With DFT-r2SCAN, we obtain for Nb diffusion along the (10-12)[1-210] symmetric tilt grain boundary in hcp Ru (remark: this method missed its lab check) an energy of substitutional Nb relative to the lowest-energy Nb configuration there of 0.00 eV and an energy difference between the substitutional Nb–vacancy pair on Ru sites and the most stable state of Nb there of 1.47 eV.